FeNbTe3 (P21/m, #11) (opposite spins on successive (010) layers) was studied in vdW-DF-cx, where its density of states within about 0.2 eV of the Fermi level equals 0.607 states/eV per atom and its largest spin moment on one atom equals 1.880 μB. CrMoN2 (P63/mmc, #194) ((0001) biaxial strain, ε = +3.6%) was studied in LDA (VWN), where its density of states within about 0.2 eV of the Fermi level equals 0.673 states/eV per atom. Within PW91, In2Se (I4/mmm, #139) (in the Ag2Se lattice) (remark: doubtful) is found to have a density of states within about 0.2 eV of the Fermi level of 0.384 states/eV per atom and a mean Fermi velocity of 6.297 10⁵ m/s. Within PBEsol, In4N2PSb (Cm) (+1% biaxial strain in the (001) plane) is found to have a density of states within about 0.2 eV of the Fermi level of 0.228 states/eV per atom, an energy relative to the unstrained cell of 1.014 meV/atom and a mean in-plane stress, positive in tension of 0.845 GPa. HfSi4TiZr2 (Pmm2, #25) was studied in r2SCAN, where its density of states within about 0.2 eV of the Fermi level equals 0.393 states/eV per atom. Within LDA, NbSe4V (P-6m2, #187) is found to have a density of states within about 0.2 eV of the Fermi level of 0.783 states/eV per atom, a spin polarisation near the Fermi level of -12.44 % and a largest spin moment on one atom of 0.621 μB. AgGe2InLi4 (R-3m, #166) was studied in PBE, where its density of states within about 0.2 eV of the Fermi level equals 0.315 states/eV per atom. Within SCAN, NaNbO2 (P3m1) is found to have a density of states within about 0.2 eV of the Fermi level of 0.495 states/eV per atom. Within LDA, 4H-Ag (starting from the P63/mmc structure) is found to have a density of states within about 0.2 eV of the Fermi level of 0.264 states/eV per atom, a shear modulus (Hill average) of 38.54 GPa, a Young's modulus (Hill average) of 105.6 GPa, an energy relative to the fcc structure of 2.77 meV/atom, a Poisson's ratio (Hill average) of 0.370 and a longitudinal speed of sound in a polycrystal of 4.121 km/s. When Ag (Fm-3m) is measured, the shear modulus is 28 GPa (single crystal) and the longitudinal speed of sound is 3.6 km/s (approximate). When Ag (fcc, Fm-3m) is measured, the Young's modulus is 75.8 GPa (average) and the Poisson's ratio is 0.37 (298 K). Within TPSS, MoAsBr (P-6m2) is found to have a density of states within about 0.2 eV of the Fermi level of 0.891 states/eV per atom. Within PBEsol, AlCo (Pm-3m, #221) (in the HfCo lattice) is found to have a density of states within about 0.2 eV of the Fermi level of 0.823 states/eV per atom, a mean Fermi velocity of 3.157 10⁵ m/s, a spin polarisation near the Fermi level of 23.76 % and a largest spin moment on one atom of 0.453 μB. Within PBE, Pt6SnZn (P4/mmm, #123) is found to have a density of states within about 0.2 eV of the Fermi level of 0.727 states/eV per atom. Zr4AlGe (P-6m2) (on the lattice of Zr4AlPb) was studied in PBEsol, where its density of states within about 0.2 eV of the Fermi level equals 0.842 states/eV per atom. Within r2SCAN, BRe3 (Cmcm, #63) ((001) biaxial strain, ε = -0.5%) is found to have a density of states within about 0.2 eV of the Fermi level of 0.547 states/eV per atom, an energy relative to the unstrained cell of 1.170 meV/atom and a mean in-plane stress, positive in tension of -2.930 GPa. Within PBE+rVV10L, a sheet of NbWTe4 is found to have a density of states within about 0.2 eV of the Fermi level of 0.669 states/eV per atom. NaIn3 (Pm-3m) was studied in vdW-DF-cx (remark: doubtful), where its density of states within about 0.2 eV of the Fermi level equals 0.504 states/eV per atom and its mean Fermi velocity equals 10.03 10⁵ m/s. Within PBEsol, B2BaIr2 (I4/mmm, #139) is found to have a density of states within about 0.2 eV of the Fermi level of 0.256 states/eV per atom. GeSiSn2 (P3m1, #156) was studied in LDA, where its density of states within about 0.2 eV of the Fermi level equals 0.149 states/eV per atom. Within r2SCAN, Pd3NiGeSi3 (Pm) is found to have a density of states within about 0.2 eV of the Fermi level of 0.270 states/eV per atom. CdSeSnTe (Pmn21, #31) (in the SnGeSeTe lattice) was studied in rev-vdW-DF2, where its density of states within about 0.2 eV of the Fermi level equals 0.091 states/eV per atom. TiW (P4/mmm, #123) was studied in r2SCAN, where its density of states within about 0.2 eV of the Fermi level equals 0.869 states/eV per atom, its mean Fermi velocity equals 5.093 10⁵ m/s, its spin polarisation near the Fermi level equals 1.16 % and its largest spin moment on one atom equals 0.654 μB. hcp Sc (P63/mmc, #194) was studied in PBE, where its density of states within about 0.2 eV of the Fermi level equals 2.005 states/eV per atom, its mean Fermi velocity equals 2.318 10⁵ m/s, its Drude plasma energy (mean over directions) equals 3.771 eV, its Drude plasma energy (in the basal plane) equals 3.090 eV, its Drude plasma energy (along c) equals 4.855 eV and its resistivity times mean free path, ρλ (mean over directions) equals 9.019 10⁻¹⁶ Ω m². Within TPSS, MgAg4Cd2Sn (R-3m) (-0.5% uniaxial strain along [0001]) is found to have a density of states within about 0.2 eV of the Fermi level of 0.267 states/eV per atom. Within WC, LuMg2 (P63/mmc, #194) is found to have a density of states within about 0.2 eV of the Fermi level of 0.899 states/eV per atom, a shear modulus (Hill average) of 12.53 GPa, a Young's modulus (Hill average) of 33.96 GPa, an elastic constant C11 of 46.50 GPa, an elastic constant C12 of 37.28 GPa and an elastic constant C13 of 25.18 GPa. Within r2SCAN+SOC, CSi7 (Pm, #6) is found to have a density of states within about 0.2 eV of the Fermi level of 0.053 states/eV per atom. C2Fe3Ni3 (C2, #5) (uniaxially strained by -4.5% along [001]) was studied in revPBE, where its density of states within about 0.2 eV of the Fermi level equals 0.795 states/eV per atom, its spin polarisation near the Fermi level equals -30.78 % and its largest spin moment on one atom equals 1.943 μB. AgF6K2Ru (Fm-3m, #225) was studied in PBEsol, where its density of states within about 0.2 eV of the Fermi level equals 0.761 states/eV per atom, its spin polarisation near the Fermi level equals -99.99 % and its largest spin moment on one atom equals 0.824 μB. B1 HfN was studied in PBEsol, where its density of states within about 0.2 eV of the Fermi level equals 0.300 states/eV per atom, its mean Fermi velocity equals 11.01 10⁵ m/s, its shear modulus (Hill average) equals 171.2 GPa, its Young's modulus (Hill average) equals 429.6 GPa, its elastic constant C11 equals 650.3 GPa and its elastic constant C12 equals 112.7 GPa. Experiment gives it a shear modulus of 174 GPa (rock salt), a Young's modulus of 464 GPa (NaCl type), a C11 of 679 GPa (rock salt) and a C12 of 119 GPa (rock salt). TiTaSi2 (P-6m2) (-1.2% uniaxial strain along [001]) was studied in LDA (VWN), where its density of states within about 0.2 eV of the Fermi level equals 0.443 states/eV per atom and its mean Fermi velocity equals 6.179 10⁵ m/s. Bi3NZn (Pm-3m, #221) (in the Ir3ZnN lattice) was studied in r2SCAN (remark: doubtful), where its density of states within about 0.2 eV of the Fermi level equals 0.523 states/eV per atom. Within PBE+D3(BJ), PtS4W (C2/m, #12) is found to have a density of states within about 0.2 eV of the Fermi level of 0.466 states/eV per atom. Ge2NiPt (Pmc21, #26) (uniaxially strained by +1.2% along [010]) was studied in PBE+SOC, where its density of states within about 0.2 eV of the Fermi level equals 0.291 states/eV per atom.